crystal; space group; system; method; remark; equilibrium activation energy of diffusion by vacancies, from its most stable site [eV]
Zr; P6₃/mmc; Au impurity; optB86b-vdW on r2SCAN geometries; the same calculation in r2SCAN missed its lab check on differences between solutes; 2.93
W; Pm3̄n; Nb impurity; optB86b-vdW on r2SCAN geometries; the same calculation in r2SCAN missed its lab check on differences between solutes; 6.47
Au; Fm3̄m; Ti impurity; RPBE on r2SCAN geometries; "the same calculation in r2SCAN missed its lab check on differences between solutes; a moment differs between the k-meshes; this route is in doubt"; 1.34
Ag; Fm3̄m; Ni impurity; DFT (r2SCAN); this method missed its lab check on differences between solutes; 1.64
Hf; P6₃/mmc; Os impurity; DFT (r2SCAN); this method missed its lab check on differences between solutes; 3.39
Ta; Im3̄m; Ga impurity; optB86b-vdW on r2SCAN geometries; the same calculation in r2SCAN missed its lab check on differences between solutes; 3.64
Ru; P63/mmc; dissolved K; optB86b-vdW on r2SCAN geometries; the same calculation in r2SCAN missed its lab check on differences between solutes; 4.02
Al; Fm3̄m; W impurity; optB86b-vdW on r2SCAN geometries; the same calculation in r2SCAN missed its lab check on differences between solutes; 2.91